* Fe4Co (I4/mmm), (001) face, 14.3 Å film: AM05 net moment 2.48 μB per atom
* YSc3In2N6 (Pmm2), neutral Sc vacancy (site 1 of 3), 24-atom cell, from the pure elements: PBE defect formation energy 8.51 eV
* CoCu (P-6m2), (11-20) face, 8.6 Å film: RPBE net moment 0.82 μB per atom
* CoNiSi4 (R-3m), Mn substituting for Co, 1 in 4: MACE-MPA-0 (machine-learned potential) substitution energy 0.89 eV
* Ti2CrN3 (P-3m1), W substituting for Cr, 1 in 4: r2SCAN density of states within about 0.4 eV of the Fermi level 0.406 states/eV per atom, spin polarisation near the Fermi level 4.92 %, net spin moment of the cell 5.782 μB, largest spin moment on one atom 2.397 μB
* AgTaO3 (R-3c), (11-20) surface, 5.5 Å film: PBE0@PBE calculated smallest direct gap 4.817 eV
* Rb4HCl3 (P4/mmm), (110) face, 16.2 Å film: PBE+D3 (remark: doubtful: it includes the strain energy of another functional's geometry) surface energy 0.18 J/m²
* Nb2VCN2 (I4/mmm), (110) surface, 4.3 Å film: PBEsol density of states within about 0.2 eV of the Fermi level 0.637 states/eV per atom
* ordered In0.625Ga0.125Al0.25P0.75Sb0.25 (Pm): MACE-MPA-0+D3(BJ) (machine-learned potential) energy of formation -0.18 eV per atom
* Cs3RbAu7Sn2 (R3m): r2SCAN volume 31.4 Å³ per atom
* 1T'-TaTe2 (C2/m), neutral Te vacancy (site 1 of 3), 27-atom cell, Te-rich: PBE+D3(BJ) defect formation energy 2.79 eV
* Au3Ga3Sb2 (Pmm2): PBE density of states within about 0.4 eV of the Fermi level 0.376 states/eV per atom